DFT results

crystal, space group, system, functional, remark, work function [eV]
GaRh3Sc2, P-3m1, "(10-10) surface, 11.4 Å thick film", r2SCAN, -, 3.8
RuTa2Si2, C2/m, "(100) surface, 8.6 Å thick film", r2SCAN+rVV10, -, 4.3
Al2Ni2CoTi, -, "(010)-oriented film, ≈12-Å-thick layer with the outermost Al substituted by Si, indices in the ordered crystal's lattice basis", PBEsol, -, 4.9
PdPtFe2, P4/mmm, "(110) surface, 3.8 Å thick film", HISS, "doubtful: the run may have ended in a false, metastable or unconverged electronic or spin state", 4.8
CrGe, P6/mmm, "(10-10) surface, 14.3 Å thick film", HSE06, -, 4.4
Ir2SrAs2, I4/mmm, "(100) surface, 6.1 Å thick film", r2SCAN, -, 4.2
TiCoNiZn, F-43m, "(110) surface, 10.2 Å film", PBEsol, -, 4.6
PtRuP, F-43m, "(110) surface, 3.9 Å thick film", HSE06, -, 5.2
Sn4Ir4In2Ca, -, "(001)-oriented film, film thickness ~14 Å, plane indexed on the ordered lattice", LDA, -, 4.9
Fe3PdNi6, P21/m, "(100) surface, 12.6 Å film", PBEsol, -, 4.6
Ag4Zr, I4/m, "(110) surface, 18.5 Å thick film", r2SCAN, -, 4.4
CeO, Fm-3m, "(001) surface, 14.8 Å thick film", GAM, -, 2.6
Nb5Sn, Cmmm, "(100) surface, 4.6 Å film", HSE06, doubtful, 4.5
TaCrGe, P-62m, "(10-10) surface, 5.8 Å film", r2SCAN, -, 4.4
Zn3NiRh2, P-3m1, "(10-10) surface, 3.6 Å thick film", PBEsol, -, 4.7
HfScMg, P4/nmm, "(100) surface, 6.3 Å thick film", r2SCAN, -, 3.4
Cd2Ba, Imma, "(110) surface, 8.8 Å thick film", r2SCAN+rVV10+SOC, -, 2.9
Al4GaAg2, R-3m, "(11-20) surface, 4.5 Å thick film", MS-PBEl, -, 4.2
PtSnGe, F-43m, "(110) surface, 8.8 Å thick film", r2SCAN, doubtful, 4.6
Y5Te, -, "(110) film, about 13 Å thick, with La for the outermost Y", r2SCAN, -, 2.9
GaZnBa, Pnma, "(010) surface, 7.3 Å thick film", vdW-DF-cx, -, 2.1
Sc2YS3, P-3m1, "(11-20) surface, 3.7 Å thick film", LDA, -, 3.2
CoZrSi, Pnma, "(001) surface, 14.1 Å thick film", r2SCAN, -, 3.4
SnIn, P-6m2, "(11-20) surface, 19.4 Å thick film", HSE12, "doubtful: the cells may differ in a second way, such as a distortion that only some of them made, so their differences needn't come from the stated change", 4.0
BiSnGa, I4mm, "(110) surface, 12.2 Å thick film", r2SCAN+SOC, -, 4.1
Ni3Pt3Ir, R-3, "(0001) surface, 8.6 Å thick film", LDA, -, 5.6
ZnCo6Ti5, Immm, "(001) surface, 6.2 Å thick film", PBEsol, -, 4.6
NiPtFe2, R-3m, "(10-10) surface, 4.5 Å thick film", r2SCAN, -, 4.8
In2TaTi3C2, P3m1, "(11-20) surface, 4.7 Å thick film", HSE06, -, 3.9
ordered GeS0.25Se0.75, -, "gallium incorporated on the germanium sublattice (Ga_Ge) (site 3 of 4) in a sheet, 1 of 16 replaced", PBEsol, -, 4.4
AgAu5Sc6, -, "(010)-oriented film, ~7 Å thick ({110} of the parent cubic lattice), outermost Au replaced by Cu", r2SCAN, -, 3.4
TiHf2Se2Te4, -, "neutral hafnium monovacancy (V_Hf) in a sheet, supercell size: 27 atoms", PBEsol, doubtful, 4.8